Simulation summary

HSE06 hybrid DFT gives a Si dangling bond (backed by two Si and one O) near the interface of SiO2 on Si(001) (1.2 Å into the Si from interface 1, total charge 0, reaction: Si• + HCl → Si-Cl + H) (remark: one path at one site in one model; the released atom ends up bonded, not free; an end point may not be fully relaxed; not checked against measurements) a reaction energy referenced to isolated reactants, with the products fully separated of 0.28 eV.

RPBE predicts that a dangling bond on an N atom bonded to two Ga and one Al, near Si₃N₄/polar-Al₀.₂₅Ga₀.₇₅N interfaces (1.0 Å into the Al0.25Ga0.75N from interface 2, the N face, (000-1), of Al0.25Ga0.75N against Si3N4, total charge 0, reaction: N• + H2 → N-H + H) (remark: one path at one site in one model; the bonds that change differ from those named; the released atom ends up bonded, not free; an end point may not be fully relaxed; not checked against measurements) has a reaction energy referenced to isolated reactants, with the products fully separated of 0.86 eV.

LC-ωPBE gives a Si dangling bond (backed by one Ge, one O and one Si) near the interface of HfO2/SiO2 on Si0.75Ge0.25(001) strained to Si (0.6 Å into the Si0.75Ge0.25 from interface 1, the upper (001) face of Si0.75Ge0.25 against SiO2, total charge 0, reaction: Si• + HCl → Si-Cl + H) (remark: one path at one site in one model; the released atom ends up bonded, not free; an end point may not be fully relaxed; not checked against measurements) a reaction energy referenced to isolated reactants, with the products fully separated of 0.60 eV.